Computed values

Calculations on the etch step (*Si)2(*SiF)SiF + HF(g) → (*Si)2SiF2 + *SiHF (HF breaking the Si-Si dimer bond; doped with P; P in place of a subsurface Si, two bonds from the site) on dimerized Si(100)-(2×1) with one terminal Si-F bond per dimer atom (A<sub>cell</sub> = 1.18 nm²) with RPBE//r2SCAN+rVV10 (remark: not checked against measurements; a state is metallic, and so sensitive to the k-mesh) yield an adsorption energy of the pre-reaction complex (negative if exothermic) of -0.01 eV.
Calculations on the reaction O-Hf(C5H5)(NMe2)2* + HCOOH → O-Hf(C5H5)(NMe2)(O2CH)* + HNMe2 (co-reactant's ligand exchange; following O-H* + HfCp(NMe2)3 → O-Hf(C5H5)(NMe2)2* + HNMe2; the grafted Hf is bonded to one O of the surface) on α-cristobalite SiO2(101) with 4.9 single silanols per nm² (1.63 nm² cell) with HSE06-D3(BJ)//r2SCAN+rVV10 (remark: not checked against measurements) yield a precursor-state adsorption energy before reaction (negative = bound) of -0.40 eV, an energy of reaction between isolated reactants and isolated products of -0.84 eV, a reaction energy at the most stable site found, from separated reactants to separated products of -0.88 eV, an energy change from separated reactants to products still adsorbed on the surface of -1.30 eV and an E<sub>des</sub> (product) of 0.46 eV.